Computed values

According to r²SCAN, hexagonal Hf₃CdB₄ (P-6m2) has an average volume per atom of 13 A^3/atom.
At the r2SCAN+DMFT at 600 K with a fixed double counting level, trigonal Ti₂C (P-3m1) (double counting: fixed, bands: r2scan, kelvin: 600) shows a spectral weight on magnetic ions normalised to the total at the poorer edge of the DMFT energy gap, assigned 0 if there is no gap or a broad band sets it of 0.00 %.
At the r2SCAN+rVV10 level, wurtzite-derived BeCN₂ shows a formation energy from the elements of -0.5 eV per atom.
According to HSE06, rhombohedral SrNi₄O₈ (R-3m) has a maximum on-site magnetic moment of 1.70 Bohr magnetons, a spontaneous magnetization of 0.00 T and a ferromagnetic stabilization energy relative to the lowest competing magnetic order of -3 meV per magnetic atom.